According to rVV10, ZrNbGeS6 (P3m1, #156) has an E_form of -1.03 eV atom⁻¹.

At the LDA level, Cd3HgZn2Te3Se3 (Cm) shows a formation energy referenced to the Cm phases of Cd3HgZn2Te6 and Cd3HgZn2Se6 of 11.54 meV/atom.

According to mBEEF, MgScIrNi (F-43m) (on the lattice of MgScIrRh) has a DOS within ~0.2 eV of EF of 0.348 states/eV per atom, an average Fermi velocity of 5.138 10⁵ m/s, a spin polarization ratio near the Fermi energy of 4.03 % and a maximum local spin moment of 0.493 Bohr magnetons.

At the LDA level, L12 Ag3In (shear strain of +3.6% between the [110] and [001] directions) shows a lowest zone-centre optic mode frequency (negative when imaginary) of 98.12 1/cm.

According to RPA@r²SCAN, Ag2Li2ZrO4 (C2/m, #12) has an E_form of -1.88 eV atom⁻¹.

According to MS-PBEl, Ca2Cu2AsSb (P-6m2, #187) ((10-10) in-plane biaxial strain of -2.4%) has a mean atomic volume of 21.3 Å^3/atom.

According to HSE06, Nb2AuC (P6_3/mmc, #194) has a bulk modulus B of 210 GPa.

According to LDA, Si2Se3 (R-3m, #166) (fixed Ge2Se3 cell) has a computed Eg of 0.00 eV.

According to PBEsol+DMFT, LaBiRuAlO6 (R3, #146) has a long-time d-shell moment in the paramagnet (maximum over sites) of 0.895 Bohr magnetons and a maximum short-time (τ = 0) d-shell moment of 1.366 Bohr magnetons.

At the HSE06 level, InGa3BNP4 (Cm, #8) shows a computed Eg of 0.85 eV.

According to MACE-MPA-0+D3(BJ) (machine-learned potential), Cu2ZnCl4 (I-42m, #121) has a second-order elastic constant C44 of 17.65 GPa, an isotropic Poisson ratio (VRH) of 0.336, a polycrystalline P-wave velocity of 3.257 km s⁻¹, a transverse sound velocity vt of the polycrystalline aggregate of 1.620 km s⁻¹ and a Debye temperature derived from elastic moduli of 197.4 K.

At the HSE06 level, SrCaPtCu (F-43m, #216) (fixed SrCaPtAu cell) shows a lowest zone-centre optic mode frequency (negative when imaginary) of 49.55 1/cm.

At the SCAN+rVV10 level, Sn2PbS2I2 (C2/m, #12) shows a mean atomic volume of 33.6 Å^3/atom.

According to HISS, Mg5Sc3 (I4/mmm, #139) has a DOS within ~0.2 eV of EF of 0.603 states/eV per atom.

At the PBEsol level, Ga2PSb (Cm) shows a mean atomic volume of 24.0 Å^3/atom.

According to r2SCAN, Ga3AlP3Sb (Amm2) has a hole effective mass (harmonic mean over directions) of 0.186 m0.

According to PBEsol, ZnGa3Si4 (Imm2, #44) has a lowest zone-centre optic mode frequency (negative when imaginary) of 22.21 1/cm.

At the r2SCAN level, MoW3N8 (P-6m2, #187) shows a static dielectric constant of 13.7.

At the HSE06 level, MgHgS2 (R-3m, #166) (remark: doubtful) shows an electron effective mass of 0.28 m0.

At the r2SCAN level, GdZn2Al2 (I4/mmm, #139) shows a lowest zone-centre optic mode frequency (negative when imaginary) of 91.41 1/cm.

According to PBEsol, BaPbTe2 (R-3m, #166) has a second-order elastic constant C13 of 31.18 GPa, a second-order elastic constant C33 of 54.65 GPa, a second-order elastic constant C44 of 33.34 GPa, an isotropic Poisson ratio (VRH) of 0.278, a polycrystalline P-wave velocity of 3.108 km s⁻¹ and a transverse sound velocity vt of the polycrystalline aggregate of 1.723 km s⁻¹.

At the r2SCAN level, ZrNi2Cu (I-4m2) shows a mean atomic volume of 13.2 Å^3/atom.

According to HISS, CaLaPS (R3m, #160) has a computed Eg of 1.75 eV.

According to HISS, Ca2Na2SeTeF2 (P4mm, #99) (remark: without LO-TO splitting) has a highest optical phonon frequency at Γ of 330 1/cm.